Q: What does r2SCAN give for Sn on In's site near the interface of amorphous HfO2 on amorphous In2O3 (3.0 Å into the amorphous In2O3 from interface 1) (remark: one site in one model; one charge is only metastable; the glass itself may hold the carrier; includes a wider rearrangement of the stack; the same calculation in HSE06 missed its lab check)?
A: The thermodynamic transition level ε(+2/+1) relative to the valence band maximum of amorphous In2O3 is -0.16 eV.